Calculated properties

## BaLa2PdO5 (P4/mbm)
r²SCAN results
bulk modulus: 123 GPa